First-principles data

a calculation of effective masses (r2SCAN on HSE06's structure, without spin-orbit coupling) gives GaSbO<sub>4</sub> (#109) an avg. m<sub>h</sub>* of 1.57 mₑ, an electron effective mass for density of states calculations of 0.26 mₑ, an electron effective mass in the lightest direction of 0.24 mₑ, an electron effective mass in the heaviest direction of 0.28 mₑ, an interband spacing to the next-higher band at the electron band edge of 3.34 eV and a hole DOS mass of 1.52 mₑ.
r2SCAN+rVV10, from the optical spectrum gives Li3HgSe (P4/nmm) a Drude plasma frequency of 3.33 eV.
DFT (r2SCAN) predicts that Hg<sub>3</sub>SnF<sub>6</sub> (mercury tin fluoride) (#12) has a volume per atom of 17.8 Å^3/atom.
r2SCAN+rVV10 predicts that CsLiMoO<sub>4</sub> (cesium lithium molybdenum oxide) (#8) has a total (electronic + ionic) dielectric constant of 5.5.
DFT (PBE) predicts that Ti<sub>2</sub>TaRu intermetallic (#225) has a volume per atom of 15.9 Å^3/atom.
DFT (r2SCAN) gives Na3LuF6 (P-1) an optical permittivity ε<sub>opt</sub> of 2.04, a lowest optical phonon frequency ω<sub>opt</sub>(Γ) of 40 1/cm and a highest zone-centre vibrational frequency including the LO shift of 478 1/cm.
r2SCAN+rVV10 gives CuCd<sub>2</sub>I<sub>5</sub> (copper cadmium iodide) (#11) a net spin moment of 0.00 μB per atom.
DFT (r2SCAN) predicts that Bi2O3 (R32) has a computed minimum vertical gap between the valence and conduction bands of 2.42 eV. When Bi2O3 (β, tetragonal, P-421c) is measured, the band gap is 2.58 eV.